Calculated properties

Calculations on KNaSO4 in P3m1 with r2SCAN yield an effective hole mass parallel to the ab plane of 7.1 m₀ and an effective mass of holes in the c direction of 6.7 m₀.

With r2SCAN+rVV10, we obtain for C22H42N4NiO6 in P-1 a mh* (5° from c) of 11 m₀.

Calculations on RbKTeSe4 in Cm with r2SCAN+rVV10 yield a hole effective mass along the b axis of 0.39 m₀, a valence-band hole effective mass at an angle of 10° to the reciprocal axis c* of 0.63 m₀ and an effective mass of holes at 10° to the a-axis of 1.5 m₀.

Calculations on Zr2OS3 in C2/m with r2SCAN yield a mh* (9° from a*) of 0.43 m₀, a hole effective mass along the b axis of 0.58 m₀ and a mh* (9° from c) of 3.9 m₀.

With r2SCAN+rVV10, we obtain for PdTeIBr in P-1 a hole mass 27° off [11−1] of 0.45 m₀, a hole mass 14° off [1−11] of 1.8 m₀ and a hole mass 15° off [1−1−1] of 4.2 m₀.

With r2SCAN+rVV10, we obtain for K3LuAs2 in Ibam an effective mass of holes in the c direction of 0.52 m₀, a mh* (∥ a) of 2.3 m₀ and a hole effective mass along the b axis of 25 m₀.

With r2SCAN+rVV10, we obtain for RbFeTe2 in C2/c a mh* (12° from c) of 0.52 m₀, a hole effective mass along the b axis of 0.87 m₀ and a mh* (12° from a*) of 3.6 m₀.

Calculations on K2NpPu2S6 in C2/m with r2SCAN+rVV10 yield a hole effective mass along the b axis of 31 m₀ and a mh* (∥ a) of 33 m₀.

With r2SCAN, we obtain for Ba5Hf2N6 in P-1 a hole mass 12° off [11−1] of 3.4 m₀, a mh* (10° from a*) of 4.4 m₀ and a hole mass 9° off [011] of 10 m₀.

With r2SCAN, we obtain for β-B6O a hole effective mass along the b axis of 0.38 m₀, a mh* (∥ a) of 0.78 m₀ and an effective mass of holes in the c direction of 0.86 m₀.

With r2SCAN, we obtain for Ag2MnCr2S6 in C2/m a hole effective mass along the b axis of 1.1 m₀, a mh* (∥ a) of 3.5 m₀ and a mh* (⊥ ab plane) of 32 m₀.

With r2SCAN, we obtain for LiCa2IO6 in P21/c a hole effective mass along the b axis of 9.8 m₀, an effective mass of holes at 2° to the a-axis of 11 m₀ and a valence-band hole effective mass at an angle of 2° to the reciprocal axis c* of 14 m₀.